RPBE on rescaled r2SCAN geometries predicts that oxygen diffusing interstitially in titanium disilicide (space group No. 70) (with a the shortest axis and c the longest) (remark: not checked against measurements; reaching this path from the most stable site may cost more) has a migration barrier for diffusion within the (010) plane (without zero-point energy) of 0.47 eV and a migration barrier for diffusion within the (010) plane (with zero-point energy from r2SCAN) of 0.44 eV.